crystal & symmetry & method & calculated density [g/cm3] & energy above the convex hull of competing phases [meV atom⁻¹] & E$_{coh}$ [eV/atom] & D(E$_F$) [per eV per atom] \\
\hline
monoclinic Mo$_3$N$_4$ & C2/m, no. 12 & r2SCAN+rVV10 & 8.04 & 7 & 5.93 & 0.08 \\